## Ga for Ge in plane 5 (site 3, with 1 Ge and 3 Si as neighbours) at a contact of amorphous Ti0.50(Si,Ge)0.50 on Si0.5Ge0.5, sample 13
HSE06 + SOC results
E_seg relative to the bulk: -0.27 eV
change in electron Schottky barrier height: 0.701 eV